When hydroxylated monoclinic ZrO2(001), with 7.5 bridging OH per nm², after replacing 0.9 OH per nm² by Br (1.07 nm² cell) is calculated with r²SCAN+rVV10, the valence band edge of the top half of the slab, referenced to the vacuum level is -6.75 eV and the lowest unoccupied eigenvalue of the upper half of the slab, aligned to the vacuum level is -3.09 eV. We ran r²SCAN+rVV10 on AlN(0001) (0.75 ML OH + 0.25 ML H<sub>2</sub>O, occupying all Al top sites) (1.00 nm² cell) (remark: the polar slab has an unscreened field) and found that its valence band edge of the top half of the slab, referenced to the vacuum level is -6.90 eV and its lowest unoccupied eigenvalue of the upper half of the slab, aligned to the vacuum level is -1.67 eV.